First-principles data

Within rev-vdW-DF2, AlMe3 adsorbed on Mo(110), with half a layer of O in threefold hollows (2×1) (coverage 0.89 per nm², intact) (remark: not checked against measurements; counts from the monomer, though the vapour can be largely dimers; at best metastable, as a reacted form is lower in r2SCAN+rVV10) is found to have an adsorption energy (negative if bound) of -1.26 eV. Within vdW-DF2, AlMe3 adsorbed on TiN(111), with a full layer of O in the places of the next N, and H on one O in three (coverage 1.08 per nm², intact) (remark: not checked against measurements; an idealized termination; counts from the monomer, though the vapour can be largely dimers) is found to have an adsorption energy (negative if bound) of -1.22 eV.